DFT results

YIF₈ (P1, triclinic) by r²SCAN+rVV10 -> energy of formation -2.70 eV per atom
ZnBe₂S₃ (Cc, monoclinic) by r²SCAN+rVV10 -> energy of formation -1.14 eV per atom